Computed values

1. Si(001)-(2×1):Cl surface, band of the Si-Cl stretch of Cl bonded to Si (one mode per cell) at the reacting site before the step H(g) + Cl* → HCl(g) (at a surface Si atom), cell covering 2.4 square nanometres: rev-vdW-DF2 harmonic frequency ω 528 cm^-1